Calculated properties

Eu(OH)$_{2}$Cl (P2$_{1}$/m), U: 5, valence: 3 / r2SCAN+U, with Eu³⁺ and U = 5 eV / position of the highest filled 4f level by r2SCAN+U: -3.9 eV / position of the lowest empty 4f level by r2SCAN+U: 1.9 eV
Eu$_{2}$PBr$_{2}$ (P$\bar{3}$m1), U: 5, valence: 2 / r2SCAN+U, with Eu²⁺ and U = 5 eV / position of the highest filled 4f level by r2SCAN+U: -0.7 eV / position of the lowest empty 4f level by r2SCAN+U: 9.3 eV
Yb3O4Cl (P4/mmm), U: 5, valence: 3 / r2SCAN+U, with Yb³⁺ and U = 5 eV / position of the highest filled 4f level by r2SCAN+U: -3.4 eV / position of the lowest empty 4f level by r2SCAN+U: 1.8 eV
thallium gadolinium oxide (TlGd$_{3}$O$_{6}$) (C2/m), U: 5, valence: 3 / r2SCAN+U, with Gd³⁺ and U = 5 eV / position of the highest filled 4f level by r2SCAN+U: -4.8 eV / position of the lowest empty 4f level by r2SCAN+U: 6.9 eV
sodium praseodymium titanium oxide (NaPrTiO$_{4}$) (Pmc2$_{1}$), U: 5, valence: 3 / r2SCAN+U, with Pr³⁺ and U = 5 eV / position of the highest filled 4f level by r2SCAN+U: -1.1 eV / position of the lowest empty 4f level by r2SCAN+U: 4.7 eV
calcium europium oxide (Ca$_{2}$EuO$_{3}$) (P$\bar{3}$m1), U: 5, valence: 2 / r2SCAN+U, with Eu²⁺ and U = 5 eV / position of the highest filled 4f level by r2SCAN+U: 2.2 eV / position of the lowest empty 4f level by r2SCAN+U: 12.5 eV
francium cerium vanadium oxide (FrCeV$_{2}$O$_{7}$) (R3m), U: 5, valence: 3 / r2SCAN+U, with Ce³⁺ and U = 5 eV / position of the highest filled 4f level by r2SCAN+U: 0.6 eV / position of the lowest empty 4f level by r2SCAN+U: 6.1 eV
intermetallic Gd$_{3}$Co$_{13}$Ni$_{2}$ (P6/mmm), U: 5, valence: 3 / r2SCAN+U, with Gd³⁺ and U = 5 eV / position of the highest filled 4f level by r2SCAN+U: -7.4 eV / position of the lowest empty 4f level by r2SCAN+U: 4.6 eV
YbY2O4Cl (P4/mmm), U: 5, valence: 3 / r2SCAN+U, with Yb³⁺ and U = 5 eV / position of the highest filled 4f level by r2SCAN+U: -3.4 eV / position of the lowest empty 4f level by r2SCAN+U: 2.7 eV
samarium bismuth telluride (SmBiTe) (P4/nmm), U: 9, valence: 3 / r2SCAN+U, with Sm³⁺ and U = 9 eV / position of the highest filled 4f level by r2SCAN+U: -8.7 eV / position of the lowest empty 4f level by r2SCAN+U: 1.4 eV
Eu2RhH5 (I4mm), U: 5, valence: 2 / r2SCAN+U, with Eu²⁺ and U = 5 eV / position of the highest filled 4f level by r2SCAN+U: -1.3 eV / position of the lowest empty 4f level by r2SCAN+U: 9.1 eV
europium aluminum phosphide (Eu$_{3}$Al$_{2}$P$_{4}$) (C2/c), U: 5, valence: 2 / r2SCAN+U, with Eu²⁺ and U = 5 eV / position of the highest filled 4f level by r2SCAN+U: -1.1 eV / position of the lowest empty 4f level by r2SCAN+U: 9.0 eV
YbOI (P4/nmm), U: 5, valence: 3 / r2SCAN+U, with Yb³⁺ and U = 5 eV / position of the highest filled 4f level by r2SCAN+U: -4.9 eV / position of the lowest empty 4f level by r2SCAN+U: 1.3 eV
Tb2O3 (P-3m1), U: 5, valence: 3 / r2SCAN+U, with Tb³⁺ and U = 5 eV / position of the highest filled 4f level by r2SCAN+U: -1.1 eV / position of the lowest empty 4f level by r2SCAN+U: 5.1 eV
europium oxybromide (P4/nmm), U: 5, valence: 3 / r2SCAN+U, with Eu³⁺ and U = 5 eV / position of the highest filled 4f level by r2SCAN+U: -4.2 eV / position of the lowest empty 4f level by r2SCAN+U: 1.6 eV
RbEuP$_{2}$O$_{7}$ (R3m), U: 5, valence: 3 / r2SCAN+U, with Eu³⁺ and U = 5 eV / position of the highest filled 4f level by r2SCAN+U: -3.7 eV / position of the lowest empty 4f level by r2SCAN+U: 2.2 eV
YbPSO$_{7}$ (P1), U: 5, valence: 3 / r2SCAN+U, with Yb³⁺ and U = 5 eV / position of the highest filled 4f level by r2SCAN+U: -3.2 eV / position of the lowest empty 4f level by r2SCAN+U: 2.8 eV
Ba2EuSbO6 (R-3), U: 5, valence: 3 / r2SCAN+U, with Eu³⁺ and U = 5 eV / position of the highest filled 4f level by r2SCAN+U: -3.1 eV / position of the lowest empty 4f level by r2SCAN+U: 2.6 eV
radium gadolinium bismuth oxide (Ra$_{2}$GdBiO$_{6}$) (Fm$\bar{3}$m), U: 5, valence: 3 / r2SCAN+U, with Gd³⁺ and U = 5 eV / position of the highest filled 4f level by r2SCAN+U: -4.4 eV / position of the lowest empty 4f level by r2SCAN+U: 7.3 eV
Yb2LuO2(BO3) (P2/m), U: 5, valence: 2 / r2SCAN+U, with Yb²⁺ and U = 5 eV / position of the highest filled 4f level by r2SCAN+U: -0.4 eV